DFT results

LDA predicts that a 4-layer stack of MoS2 in AbA BcB CaC BcB stacking (sites lettered from the bottom, anions in capitals) (remark: not checked against measurements) has a valence band maximum relative to the vacuum above of -5.397 eV and a conduction band minimum relative to the vacuum above of -4.557 eV.
rev-vdW-DF2 with spin-orbit coupling predicts that an AcBbA BcCaB-stacked α-In2Se3 bilayer with the fourfold-coordinated sides facing inward (under a normal load of 1 GPa, stacking sequence read from the bottom, uppercase = anion) (remark: not checked against measurements; a layer's own planes slip at some shifts, so it may keep its form only by symmetry) has a valence band maximum relative to the vacuum above (at Γ) of -6.452 eV, a share of the valence band maximum on layer 1 from the bottom of 1 %, a share of the valence band maximum on layer 2 from the bottom of 99 %, a conduction band minimum relative to the vacuum above (at Γ) of -6.020 eV, a share of the conduction band minimum on layer 1 from the bottom of 47 % and a share of the conduction band minimum on layer 2 from the bottom of 53 %.
HSE06 on r2SCAN+rVV10 geometries predicts that a 4-layer stack of MoSi2N4 in AbBcBbA BcCaCcB AbBcBbA BcCaCcB stacking (stacking order: bottom → top, anions: uppercase) (remark: not checked against measurements) has a valence band maximum relative to the vacuum above (at Γ) of -5.713 eV, a share of the valence band maximum on layer 1 from the bottom of 10 %, a share of the valence band maximum on layer 2 from the bottom of 10 %, a share of the valence band maximum on layer 3 from the bottom of 74 %, a share of the valence band maximum on layer 4 from the bottom of 5 % and a conduction band minimum relative to the vacuum above (at K) of -3.494 eV.
LDA predicts that a single layer of NbOI2-type NbOBr2 (+2% equibiaxial strain, relaxation seeded with a polar structure) (remark: not checked against measurements) has a valence band maximum relative to the vacuum above of -5.773 eV and a conduction band minimum relative to the vacuum above of -5.015 eV.
HSE06 on r2SCAN+rVV10 geometries gives 1L SnSe2 on 1L GaSe with parallel alignment and AbbA-CaB stacking order (stacking listed bottom to top, anions in uppercase, layers strained to a common in-plane lattice constant) (remark: not checked against measurements) a valence band maximum relative to the vacuum above (at 0.21 of the way from Γ to K) of -6.166 eV, a share of the valence band maximum on layer 1 from the bottom of 87 %, a share of the valence band maximum on layer 2 from the bottom of 13 %, a conduction band minimum relative to the vacuum above (at M) of -5.050 eV, a share of the conduction band minimum on layer 1 from the bottom of 1 % and a share of the conduction band minimum on layer 2 from the bottom of 99 %.
HSE06 on r2SCAN+rVV10 geometries predicts that a bilayer van der Waals heterostructure of PtSe2 on SnS2 with parallel AbC BcA stacking (stacking listed bottom to top, anions in uppercase, layers strained to a common in-plane lattice constant) (remark: not checked against measurements) has a valence band maximum relative to the vacuum above (at Γ) of -6.058 eV, a share of the valence band maximum on layer 1 from the bottom of 0.00 %, a share of the valence band maximum on layer 2 from the bottom of 100 %, a conduction band minimum relative to the vacuum above (at M) of -4.982 eV, a share of the conduction band minimum on layer 1 from the bottom of 98 % and a share of the conduction band minimum on layer 2 from the bottom of 2 %.
HSE06 on r2SCAN+rVV10 geometries gives monolayer H-MoTe2 on a polar monolayer of α-In2Se3 (2×2 on √3×√3 cells, rotated by 30°, the polar layer strained to fit, the polar layer's dipole towards H-MoTe2, which lies on its fourfold side) (remark: not checked against measurements) a valence band maximum relative to the vacuum above (at K in the supercell's folded zone) of -5.212 eV, a share of the valence band maximum on layer 1 from the bottom of 0.00 %, a share of the valence band maximum on layer 2 from the bottom of 100 %, a conduction band minimum relative to the vacuum above (at Γ in the supercell's folded zone) of -4.004 eV, a share of the conduction band minimum on layer 1 from the bottom of 92 % and a share of the conduction band minimum on layer 2 from the bottom of 8 %.
optB86b-vdW predicts that a 4-layer stack of WS2 in AbA BcB AbA BcB stacking (sites lettered from the bottom, anions in capitals) (remark: not checked against measurements) has a valence band maximum relative to the vacuum above of -5.375 eV and a conduction band minimum relative to the vacuum above of -4.217 eV.